Task: estimate the r²SCAN result for Cd5HgS5Se (No. 6).
Answer: hole effective mass (harmonic mean over directions) 0.356 m0 and energy relative to the composition-weighted average of Cd6S5Se and Hg6S5Se in their R3m forms -0.779 meV atom⁻¹

Task: estimate the rev-vdW-DF2 result for MoWO6 (No. 2) (remark: doubtful).
Answer: hole effective mass (harmonic mean over directions) 1.742 m0

Task: estimate the r²SCAN result for Cd2Zn3HgS3Se3 (Cm).
Answer: hole effective mass (harmonic mean over directions) 0.286 m0, median energy of optical transitions 5.761 eV and energy relative to the composition-weighted average of Cd2Hg4S3Se3 and Cd2Zn4S3Se3 in their Cm forms 4.039 meV atom⁻¹

Q: What does r²SCAN give for Cd5SeTe4 (No. 44)?
A: The hole effective mass (harmonic mean over directions) is 0.224 m0.

Task: estimate the r²SCAN result for InGaWO6 (No. 113).
Answer: hole effective mass (harmonic mean over directions) 1.880 m0

Q: What does TASK give for MgZnSe2 (No. 65)?
A: The hole effective mass (harmonic mean over directions) is 0.767 m0.

Task: estimate the r²SCAN result for Ag5F3Br2 (No. 12) (remark: doubtful).
Answer: hole effective mass (harmonic mean over directions) 1.046 m0

Q: What does LDA give for B5P2AsBiSb (No. 1)?
A: The hole effective mass (harmonic mean over directions) is 0.347 m0.

Task: estimate the LDA result for a 2D form of RhTeBr (No. 12) (thickness of 2 layers).
Answer: hole effective mass (harmonic mean over directions) 1.799 m0

Task: estimate the optB88-vdW result for a 2D form of HfZrS2Se2 (No. 6) (1 layer thick).
Answer: hole effective mass (harmonic mean over directions) 0.211 m0

Task: estimate the r²SCAN+D3(BJ)-ATM result for Y4SeS7 (No. 1).
Answer: hole effective mass (harmonic mean over directions) 0.851 m0, largest normal-mode wavenumber at the simulation cell's Brillouin-zone center 514.0 cm⁻¹ and energy relative to the composition-weighted average of YS2 and YSe2 in their C2/m forms 11.87 meV atom⁻¹

Task: estimate the GGA-PBEsol result for Mg2MnI6 (No. 162) (remark: doubtful).
Answer: hole effective mass (harmonic mean over directions) 0.874 m0

Task: estimate the rVV10 result for a 2D form of ZrTeS4 (No. 12) (1 layer thick).
Answer: hole effective mass (harmonic mean over directions) 0.316 m0

Task: estimate the r²SCAN+D3(BJ) result for MgAgCl3 (R-3) (remark: doubtful).
Answer: hole effective mass (harmonic mean over directions) 2.258 m0

Q: What does HLE16 give for AlPS4 (No. 12)?
A: The hole effective mass (harmonic mean over directions) is 1.577 m0.

Task: estimate the MS2 result for a sheet of β-As2Te3 (R-3m) (3 layers).
Answer: hole effective mass (harmonic mean over directions) 0.262 m0

Task: estimate the mTASK result for MgHgZnS3 (No. 44).
Answer: hole effective mass (harmonic mean over directions) 0.610 m0

Task: estimate the mTASK result for Al6NP3As2 (No. 6).
Answer: hole effective mass (harmonic mean over directions) 0.372 m0

Q: What does r²SCAN+D3(BJ) give for Ca2HFBrCl (I212121) (remark: doubtful)?
A: The hole effective mass (harmonic mean over directions) is 1.512 m0 and the Hill-averaged Poisson ratio is 0.224.

Q: What does GGA-PBEsol give for Ta3NbSn2O12 (P1)?
A: The hole effective mass (harmonic mean over directions) is 1.027 m0, the largest normal-mode wavenumber at the simulation cell's Brillouin-zone center is 897.2 cm⁻¹ and the energy relative to the composition-weighted average of Ta2SnO6 and Nb2SnO6 in their C2/c forms is 0.001 meV atom⁻¹.

Q: What does r²SCAN give for RbK3Sn2I12 (P1) (remark: doubtful)?
A: The hole effective mass (harmonic mean over directions) is 2.141 m0.

Task: estimate the GGA-PBEsol result for anti-Ruddlesden–Popper Ca4As2O (No. 139).
Answer: hole effective mass (harmonic mean over directions) 0.430 m0

Task: estimate the vdW-DF2 result for BeCd2ZnS4 (R3m).
Answer: hole effective mass (harmonic mean over directions) 0.441 m0

Q: What does r²SCAN give for Ru4Sb3AsS4 (No. 1) (remark: doubtful)?
A: The hole effective mass (harmonic mean over directions) is 0.696 m0.

Q: What does GGA-PBEsol give for GaVO4 (No. 63)?
A: The hole effective mass (harmonic mean over directions) is 1.757 m0, the isotropic shear modulus μ (Hill approximation) is 58.70 GPa, the Young's modulus E in the Hill approximation is 148.1 GPa, the Hill-averaged Poisson ratio is 0.262 and the longitudinal sound speed in the polycrystalline material is 6.396 km s⁻¹.

Q: What does LDA give for Ca2Pb4Se3S3 (No. 47) (remark: doubtful)?
A: The hole effective mass (harmonic mean over directions) is 0.255 m0.

Task: estimate the r²SCAN+D4 result for FrTlCl3 (No. 225).
Answer: hole effective mass (harmonic mean over directions) 0.612 m0

Q: What does LDA give for K2In2AsP (No. 2)?
A: The hole effective mass (harmonic mean over directions) is 0.785 m0.

Task: estimate the r²SCAN result for Ir4P5N3 (No. 1) (remark: doubtful: the gap is so narrow that the bands may be inverted).
Answer: hole effective mass (harmonic mean over directions) 0.283 m0

Q: What does r²SCAN+SOC give for MgCdZnTe3 (No. 8)?
A: The hole effective mass (harmonic mean over directions) is 0.259 m0.

Task: estimate the r²SCAN+rVV10 result for ZrSe2 (P63mc).
Answer: hole effective mass (harmonic mean over directions) 0.353 m0

Q: What does HSE give for Fr3HBr2 (No. 164) (remark: doubtful)?
A: The hole effective mass (harmonic mean over directions) is 6.799 m0.